Q: What does CCSD(T)//ωB97X-D3(BJ) give for the dissociative attachment process e + IrF2Cl → Cl⁻ + IrF2 in the gas phase (remark: not checked against measurements)?
A: The E_th (thermochemical, 0 K) is -1.03 eV.

Task: estimate the ωB97X-D3(BJ) result for the gas-phase reaction Si(OCH3)3(CH2CH2CH3) + SiH3NHSiH3 → Si(OCH3)2(N(SiH3)2)(CH2CH2CH3) + CH3OH (second reactant: a molecular model of an imide bridge; surface modeled: silicon nitride).
Answer: ΔS of reaction at 1 bar and 298 K -29.0 J/(mol K) and ΔZPE_rxn 1.1 kJ mol⁻¹

Q: What does HSE06-D3(BJ)//r2SCAN+rVV10 with a ωB97M-V cluster correction give for the etch step (*Si)SiHF2 + HCl(g) → *SiH + SiHClF2(g) (HCl breaking the last Si-Si back bond) on Si(111) surface with each topmost Si atom bonded to one H atom (1.15 nm² supercell) (remark: r2SCAN+rVV10 missed its lab check on barriers)?
A: The activation energy E_a with respect to the adsorbed reactant state is 1.65 eV, the transition-state energy relative to the separated reactants is 1.44 eV and the E(TS) − E(adsorbed products) is 2.50 eV.

Q: What does RPBE at r2SCAN's lattice give for an interstitial B atom in m-HfO2 (defect charge +1, C1 point symmetry)?
A: The mean B–O distance (defect B to 2 O neighbours) is 1.426 Å.

Task: estimate the LAK on r2SCAN geometries result for an O atom (bonded to 3 In and 1 Zn at 2.07 to 2.27 Å) in a-InGaZnO4 (low density, 4.75 g/cc) (quenched structure 1, no defects) (remark: such values missed their lab check; a learned potential made the glass; the sign means little, as η is near 1).
Answer: ¹⁷O quadrupolar coupling constant C_Q -2.91 MHz

Task: estimate the hybrid DFT (HSE06) result for interstitial Mg in HfZrO4 (P-1) (an ordered alloy) (remark: the guest may have taken a host atom's site; this charge state isn't settled).
Answer: d_NN(Mg–O) at q = -2 1.94 Å

Q: What does PBE0-D3(BJ)/SMD//B3LYP-D4 give for the aqueous-phase attack of the H2PO4⁻ ion that cleaves the Si–N bond of Si(NHSiH3)3-NH2 (a cluster representing silicon nitride) (3 additional explicit water molecules, 1 M etchant, associative mechanism) (remark: this method missed its lab check; the change with temperature is unreliable; ωB97M-V's Si-N barriers are far below those from measured etch rates)?
A: The log10(k_Eyring/s⁻¹) per bond at 80 °C with 1 mol/L etchant is 5.6 and the log10(k_Eyring/s⁻¹) per bond at 160 °C with 1 mol/L etchant is 5.0.

Task: estimate the DFT (r2SCAN) result for amorphous AlN with one added Ru atom (q = +4, midgap Fermi level, mean over the most stable site in each supercell) (remark: not checked against measurements; a learned potential made the glass).
Answer: dissolution energy relative to bulk Ru 7.31 eV and E_sol (ref. free Ru atom) 1.04 eV

Task: estimate the DFT (r2SCAN) result for hafnium-doped wurtzite AlN (6.25% of the cation sites) with 2.08% compensating cation vacancies ((0001) film, +3% biaxial strain, one Al44Hf3N48 SQS, single-domain) (remark: not checked against measurements).
Answer: piezoelectric tensor component e33 2.45 C/m2, piezoelectric tensor component e31 -0.40 C/m2, piezoelectric tensor component e15 -0.11 C/m2 and clamped-film piezoelectric coefficient e31,f -1.49 C/m2

Q: What does CCSD(T)//ωB97X-D3(BJ) give for the gas-phase dissociative ionization e⁻ + SbH(NHMe)2 → SbH(NHMe) + NHMe⁺ (rearranged) + 2 e⁻ (remark: not checked against measurements)?
A: The E_th (thermochemical, 0 K) is 8.47 eV.

Q: What does DFT (r2SCAN) give for Nb at the Σ19 (116)[1-10] STGB in bcc Mo (0.61 nm² per solute atom) (remark: not checked against measurements)?
A: The free surface segregation energy E_seg (bulk Mo substitutional reference, most stable site on either fracture surface, exothermic negative) is -0.12 eV.

Task: estimate the HSE06 on r2SCAN geometries result for a Ga atom (bonded to 4 O; 3.98 Å from the defect) at interstitial H (charge -1; as H on metal; nearest metals Ga at 1.6 Å, In at 1.9 Å, Ga at 2.7 Å, In at 2.9 Å and Ga at 3.0 Å) in non-crystalline In-Ga oxide of metal composition In:Ga = 1:1 (remark: such values missed their lab check; a learned potential made the glass; usually not the lowest form at this charge).
Answer: C_Q (e²qQ/h) of ⁷¹Ga 14.7 MHz